DFT results

C3 Ge1 Si2 in Cm, #8 was studied in PBEsol, where its calculated electronic band gap equals 1.4 eV.
Kr in Fm-3m (at 1 GPa) was studied in rVV10, where its calculated electronic band gap equals 6.9 eV. In the lab, Kr (solid, Fm-3m) at ambient pressure shows a band gap of 11.6 eV (single crystal).